Relaxed structures from a DFT study of the etch step (*F)(*S)(*SH)ZnF → the surface without it + ZnF2(g) (ZnF2 leaving; once the site has reacted with 2 HF) on bare zinc-blende ZnS(110)

They can include metastable forms and reference structures, such as a clean host or a free molecule. Learned potentials proposed many of the starting structures, and made any amorphous part.

A slab (FHS30Zn30), relaxed in r2SCAN+rVV10 with the first 24 atoms held:
62
Lattice="11.3905 0 0 0 10.7391 0 0 0 22.5" pbc="T T F"
S 1.898 3.935 6
S 5.695 3.935 6.001
S 9.492 3.935 6
S 1.898 9.304 6
S 5.695 9.304 6.001
S 9.492 9.304 6
Zn 0 5.002 6.551
Zn 3.797 5.002 6.551
Zn 7.594 5.002 6.551
Zn 0 10.372 6.551
Zn 3.797 10.372 6.551
Zn 7.594 10.372 6.551
S 0 1.351 8.039
S 3.797 1.351 8.039
S 7.594 1.351 8.039
Zn 1.899 2.705 7.959
Zn 5.695 2.704 7.959
Zn 9.492 2.705 7.959
S 0 6.721 8.039
S 3.797 6.72 8.039
S 7.594 6.72 8.039
Zn 1.899 8.074 7.959
Zn 5.695 8.073 7.959
Zn 9.492 8.074 7.959
Zn 7.603 0.002 9.932
Zn 11.389 0.007 9.947
S 1.886 3.987 9.948
S 5.696 4.037 9.896
S 9.494 3.987 9.94
Zn 3.772 5.371 9.937
Zn 7.607 5.37 9.929
Zn 11.388 5.359 9.93
S 1.902 9.38 9.946
S 5.705 9.375 9.925
S 9.494 9.374 9.934
Zn 3.809 10.721 9.922
S 3.814 1.402 11.743
S 7.586 1.358 11.823
Zn 5.708 2.76 11.844
S 3.79 6.721 11.832
S 7.561 6.713 11.82
S 11.382 6.732 11.802
S 0.008 1.305 11.885
Zn 9.507 2.69 11.924
Zn 1.917 8.09 11.901
Zn 5.668 8.094 11.892
Zn 9.461 8.052 11.896
Zn 1.894 2.704 11.96
Zn 3.782 4.999 13.326
Zn 7.587 4.995 13.309
Zn 11.385 5.032 13.307
Zn 11.245 10.307 13.341
Zn 7.552 10.365 13.288
Zn 4.244 0.176 13.569
S 5.686 3.919 13.843
S 9.493 3.947 13.86
S 1.879 3.958 13.886
S 9.369 9.238 13.877
S 5.682 9.278 13.875
S 1.548 8.974 14.016
H 2.317 10.084 14.456
F 3.021 0.577 14.894

A slab (FHS30Zn30), relaxed in r2SCAN+rVV10 with the first 24 atoms held:
62
Lattice="11.3905 0 0 0 10.7391 0 0 0 22.5" pbc="T T F"
S 1.898 3.935 6
S 5.695 3.935 6.001
S 9.492 3.935 6
S 1.898 9.304 6
S 5.695 9.304 6.001
S 9.492 9.304 6
Zn 0 5.002 6.551
Zn 3.797 5.002 6.551
Zn 7.594 5.002 6.551
Zn 0 10.372 6.551
Zn 3.797 10.372 6.551
Zn 7.594 10.372 6.551
S 0 1.351 8.039
S 3.797 1.351 8.039
S 7.594 1.351 8.039
Zn 1.899 2.705 7.959
Zn 5.695 2.704 7.959
Zn 9.492 2.705 7.959
S 0 6.721 8.039
S 3.797 6.72 8.039
S 7.594 6.72 8.039
Zn 1.899 8.074 7.959
Zn 5.695 8.073 7.959
Zn 9.492 8.074 7.959
S 1.898 4.004 9.932
S 5.695 4.004 9.931
S 9.493 4.004 9.931
Zn 0.001 5.368 9.932
Zn 3.796 5.368 9.933
Zn 7.593 5.366 9.93
S 1.898 9.372 9.934
S 5.695 9.371 9.931
S 9.491 9.372 9.932
Zn 0 10.735 9.929
Zn 3.799 10.735 9.935
Zn 7.592 10.736 9.932
S 3.799 1.349 11.816
S 7.592 1.349 11.827
S 0 1.355 11.819
S 0.002 6.724 11.825
S 3.795 6.718 11.832
S 7.59 6.718 11.822
Zn 1.907 2.701 11.903
Zn 5.69 2.702 11.903
Zn 9.488 2.703 11.902
Zn 1.905 8.075 11.904
Zn 5.69 8.078 11.905
Zn 9.487 8.068 11.901
Zn 3.796 4.993 13.314
Zn 7.589 5.001 13.307
Zn 11.387 5.002 13.304
Zn 7.589 10.366 13.311
Zn 11.378 10.365 13.287
Zn 3.825 10.454 13.406
S 1.892 3.932 13.863
S 5.695 3.93 13.865
S 9.49 3.936 13.86
S 1.895 9.32 13.86
S 5.701 9.291 13.862
S 9.491 9.3 13.86
F 3.528 0.914 15.322
H 2.734 0.508 15.593

A slab (FHS30Zn30), relaxed in r2SCAN+rVV10 with the first 24 atoms held:
62
Lattice="11.3905 0 0 0 10.7391 0 0 0 22.5" pbc="T T F"
S 1.898 3.935 6
S 5.695 3.935 6.001
S 9.492 3.935 6
S 1.898 9.304 6
S 5.695 9.304 6.001
S 9.492 9.304 6
Zn 0 5.002 6.551
Zn 3.797 5.002 6.551
Zn 7.594 5.002 6.551
Zn 0 10.372 6.551
Zn 3.797 10.372 6.551
Zn 7.594 10.372 6.551
S 0 1.351 8.039
S 3.797 1.351 8.039
S 7.594 1.351 8.039
Zn 1.899 2.705 7.959
Zn 5.695 2.704 7.959
Zn 9.492 2.705 7.959
S 0 6.721 8.039
S 3.797 6.72 8.039
S 7.594 6.72 8.039
Zn 1.899 8.074 7.959
Zn 5.695 8.073 7.959
Zn 9.492 8.074 7.959
Zn 0.005 0.005 9.941
Zn 7.605 0.002 9.926
S 1.891 4.002 9.929
S 5.694 3.996 9.942
S 9.503 4.009 9.926
Zn 0.009 5.382 9.939
Zn 3.791 5.356 9.932
Zn 7.593 5.352 9.926
S 1.896 9.374 9.926
S 5.692 9.394 9.908
S 9.494 9.375 9.937
Zn 3.773 0.012 9.956
S 3.783 1.321 11.84
S 11.389 1.333 11.848
S 7.59 1.387 11.8
S 0.028 6.743 11.825
S 3.785 6.7 11.843
S 7.609 6.719 11.822
Zn 5.684 7.991 11.754
Zn 1.916 2.696 11.901
Zn 5.635 2.702 11.942
Zn 9.515 2.719 11.898
Zn 1.934 8.132 11.923
Zn 9.514 8.068 11.898
Zn 0.018 5.014 13.301
Zn 3.794 4.961 13.337
Zn 7.591 4.982 13.297
Zn 7.75 10.455 13.28
Zn 0.014 10.359 13.355
S 5.672 9.498 13.592
Zn 3.501 0.133 13.85
S 9.504 3.949 13.848
S 1.887 3.918 13.863
S 5.708 3.937 13.887
S 1.893 9.287 13.899
S 9.502 9.268 13.897
H 5.879 8.679 14.638
F 4.039 1.171 15.211

A slab (F2H2S30Zn30), relaxed in r2SCAN+rVV10 with the first 24 atoms held:
64
Lattice="11.3905 0 0 0 10.7391 0 0 0 22.5" pbc="T T F"
S 1.898 3.935 6
S 5.695 3.935 6.001
S 9.492 3.935 6
S 1.898 9.304 6
S 5.695 9.304 6.001
S 9.492 9.304 6
Zn 0 5.002 6.551
Zn 3.797 5.002 6.551
Zn 7.594 5.002 6.551
Zn 0 10.372 6.551
Zn 3.797 10.372 6.551
Zn 7.594 10.372 6.551
S 0 1.351 8.039
S 3.797 1.351 8.039
S 7.594 1.351 8.039
Zn 1.899 2.705 7.959
Zn 5.695 2.704 7.959
Zn 9.492 2.705 7.959
S 0 6.721 8.039
S 3.797 6.72 8.039
S 7.594 6.72 8.039
Zn 1.899 8.074 7.959
Zn 5.695 8.073 7.959
Zn 9.492 8.074 7.959
S 9.491 4.016 9.931
S 1.898 4.054 9.881
Zn 3.837 5.36 9.922
Zn 7.591 5.378 9.947
Zn 11.37 5.393 9.932
S 1.9 9.367 9.924
S 5.685 9.388 9.919
S 9.48 9.362 9.936
Zn 7.595 10.737 9.931
Zn 11.377 10.713 9.927
Zn 3.775 0.023 9.985
S 5.708 3.981 9.97
Zn 1.888 2.593 11.666
S 11.37 1.316 11.784
S 7.574 1.363 11.814
S 3.824 6.704 11.833
S 0.043 6.761 11.817
Zn 5.724 8.06 11.826
S 3.744 1.281 11.907
Zn 9.505 2.672 11.867
S 7.652 6.748 11.852
Zn 1.969 8.175 11.935
Zn 5.607 2.637 11.963
Zn 9.562 8.162 11.969
Zn 3.996 5.016 13.314
Zn 7.6 4.989 13.283
Zn 11.211 5.073 13.263
Zn 7.749 10.435 13.328
S 1.886 4.076 13.619
S 5.717 9.46 13.714
Zn 0.157 10.605 13.651
S 5.765 3.884 13.934
S 9.473 3.876 13.872
S 1.92 9.155 13.949
S 9.597 9.389 13.924
Zn 3.051 0.343 14.131
H 1.756 2.97 14.435
F 1.203 1.292 14.59
H 6.149 8.534 14.591
F 4.114 1.434 15.084

A slab (F2H2S30Zn30), relaxed in r2SCAN+rVV10 with the first 24 atoms held:
64
Lattice="11.3905 0 0 0 10.7391 0 0 0 22.5" pbc="T T F"
S 1.898 3.935 6
S 5.695 3.935 6.001
S 9.492 3.935 6
S 1.898 9.304 6
S 5.695 9.304 6.001
S 9.492 9.304 6
Zn 0 5.002 6.551
Zn 3.797 5.002 6.551
Zn 7.594 5.002 6.551
Zn 0 10.372 6.551
Zn 3.797 10.372 6.551
Zn 7.594 10.372 6.551
S 0 1.351 8.039
S 3.797 1.351 8.039
S 7.594 1.351 8.039
Zn 1.899 2.705 7.959
Zn 5.695 2.704 7.959
Zn 9.492 2.705 7.959
S 0 6.721 8.039
S 3.797 6.72 8.039
S 7.594 6.72 8.039
Zn 1.899 8.074 7.959
Zn 5.695 8.073 7.959
Zn 9.492 8.074 7.959
Zn 11.387 0.015 9.94
S 5.69 4.035 9.898
S 9.501 4.007 9.92
Zn 3.751 5.331 9.905
Zn 0.006 5.369 9.94
Zn 7.61 5.361 9.921
S 1.91 9.413 9.917
S 5.696 9.391 9.9
S 9.499 9.373 9.938
Zn 7.615 10.737 9.933
Zn 3.817 0.047 10.014
S 1.879 3.959 9.966
Zn 5.647 7.943 11.7
S 0.015 1.357 11.839
S 7.595 1.372 11.768
Zn 5.697 2.742 11.842
S 3.717 6.699 11.787
S 7.581 6.703 11.826
S 11.33 6.75 11.827
Zn 1.847 8.085 11.819
Zn 9.489 2.703 11.884
Zn 9.425 8.134 11.938
S 3.866 1.309 11.968
Zn 1.973 2.66 11.995
Zn 3.743 4.993 13.292
Zn 7.575 4.962 13.303
Zn 11.363 4.999 13.281
Zn 11.243 10.418 13.341
S 5.577 9.337 13.565
Zn 7.587 10.686 13.585
S 9.477 3.922 13.85
S 5.647 3.961 13.831
S 1.841 9.39 13.764
S 1.857 3.964 13.897
S 9.38 9.346 13.918
Zn 4.635 0.788 14.213
H 1.314 8.426 14.542
H 5.849 8.577 14.64
F 6.504 1.066 14.747
F 3.325 1.09 15.385

A slab (H2S30Zn29), relaxed in r2SCAN+rVV10 with the first 24 atoms held:
61
Lattice="11.3905 0 0 0 10.7391 0 0 0 22.5" pbc="T T F"
S 1.898 3.935 6
S 5.695 3.935 6.001
S 9.492 3.935 6
S 1.898 9.304 6
S 5.695 9.304 6.001
S 9.492 9.304 6
Zn 0 5.002 6.551
Zn 3.797 5.002 6.551
Zn 7.594 5.002 6.551
Zn 0 10.372 6.551
Zn 3.797 10.372 6.551
Zn 7.594 10.372 6.551
S 0 1.351 8.039
S 3.797 1.351 8.039
S 7.594 1.351 8.039
Zn 1.899 2.705 7.959
Zn 5.695 2.704 7.959
Zn 9.492 2.705 7.959
S 0 6.721 8.039
S 3.797 6.72 8.039
S 7.594 6.72 8.039
Zn 1.899 8.074 7.959
Zn 5.695 8.073 7.959
Zn 9.492 8.074 7.959
Zn 0.001 0 9.925
Zn 7.592 0 9.925
S 1.903 3.984 9.947
S 5.69 3.984 9.947
S 9.492 4.011 9.925
Zn 3.797 5.347 9.922
Zn 0.017 5.353 9.922
Zn 7.576 5.353 9.923
S 1.909 9.4 9.907
S 5.684 9.4 9.907
S 9.492 9.374 9.935
Zn 3.797 0.09 10.019
S 0.011 1.366 11.81
S 7.581 1.366 11.81
S 0.013 6.723 11.818
S 3.796 6.722 11.825
S 7.579 6.723 11.818
Zn 1.915 8.083 11.808
Zn 5.677 8.083 11.808
Zn 2.024 2.625 11.913
Zn 5.569 2.624 11.914
Zn 9.491 2.701 11.88
Zn 9.492 8.045 11.876
S 3.796 1.2 11.989
Zn 0.011 4.968 13.265
Zn 3.796 4.975 13.289
Zn 7.581 4.968 13.265
Zn 7.671 10.396 13.257
Zn 11.313 10.396 13.257
S 9.491 3.935 13.837
S 1.895 9.384 13.78
S 5.697 9.386 13.78
S 1.899 3.93 13.853
S 5.693 3.93 13.853
S 9.492 9.264 13.874
H 1.294 8.416 14.502
H 6.296 8.418 14.503
